First-principles data

Q: What does r2SCAN+D3(BJ) give for Sr4SiGeO8 in F222 (remark: doubtful: it includes the strain energy of another functional's geometry)?
A: The E_f is -3.05 eV per atom.

Task: estimate the r2SCAN+rVV10 result for the YAgSe2 (100) surface in P-421m (film 6.6 angstroms in thickness).
Answer: ionization energy 6.52 eV